Formula; Space group; System; Functional; Remark; Result
LiHfAl2; Fm-3m; -; PBEsol; -; formation energy from the elements -0.1 eV atom⁻¹
Hg2Ga2S5; C2; -; DD-r2SCANH with spin-orbit coupling; -; smallest vertical gap relative to the band gap E_g, both from DD-r2SCANH 0.00 eV
Ca6Bi2S3; C2/m; (10-1) surface; r2SCAN+rVV10; -; IP 3.5 eV
MgNiO3; R3c; -; r2SCAN+U; -; net magnetic moment μ 0.0 μ_B/atom
W5O12F6; P1; -; r2SCAN+rVV10; -; "shear modulus of elasticity 19 GPa; Young modulus 47 GPa"
Co3Ni2Te; P63/m; -; r2SCAN; -; cell volume per atom 14 Å³/atom
H2Si4C4O; R-3m; -; r2SCAN; -; net magnetic moment μ 0.0 μ_B/atom
Ti2BeN; Cmcm; (150) surface; PBEsol; -; surface energy 2.0 J m-2
Cs6RbSiAs7S15; P1; -; HSE06; -; calculated direct band gap 2.74 eV
SrLa2TeO7; Cmcm; -; HSE06; -; "calculated direct band gap 3.17 eV; ρ_calc 5.97 g/cm^3; energy above the lowest-energy combination of other phases 58 meV/atom"
Tl9GaTi3O12; Pm; -; r2SCAN; -; "ρ_calc 7.71 g/cm^3; energy above the lowest-energy combination of other phases 23 meV/atom"
LiSr4B3N6; Im-3m; -; r2SCAN+rVV10; -; net magnetic moment μ 0.0 μ_B/atom
Na2PtSi; I4/mmm; -; r2SCAN+rVV10; the magnetic order is undecided; "max. atomic moment 0.01 μ_B; magnetization 0.01 T; absolute value of the spin polarization at E_F 6 %"
Sc2TeS2; Fddd; -; r2SCAN; -; cell volume per atom 24 Å³/atom
Ti2IrAg2; I4/mmm; -; r2SCAN; -; bulk modulus B 140 GPa
Hf3Ir2CuInSb2; Imm2; -; r2SCAN; -; cell volume per atom 21 Å³/atom
SrIr2Si2; I4/mmm; -; r2SCAN; -; "shear modulus of elasticity 92 GPa; Young modulus 218 GPa"
CaY6ThCON6; P4/mmm; -; r2SCAN+rVV10; -; net magnetic moment μ 0.0 μ_B/atom
La6SnTe7; P-1; -; HSE06; -; calculated energy gap 0.6 eV
BaCu5Si3; Cmcm; -; r2SCAN; -; net magnetic moment μ 0.0 μ_B/atom
Mg19Cd5Te23; Amm2; -; DD-RSH-CAM with r2SCAN's spin-orbit coupling; -; calculated energy gap 2.8 eV
Na2Dy2Cu4Sc2S9; C2/m; -; r2SCAN; -; "ρ_calc 4.53 g/cm^3; energy above the lowest-energy combination of other phases 5 meV/atom"
MgCd2ZnO4; Imma; -; r2SCANh; -; cell volume per atom 11 Å³/atom
MgHg3Te4; I-42m; -; r2SCAN+rVV10; -; formation energy from the elements -0.4 eV atom⁻¹